Simulation summary

orthorhombic Er6CoTe2 [#38], (001) facet, spin-unpolarized by GGA-PBEsol -> surface energy 0.9 J/m^2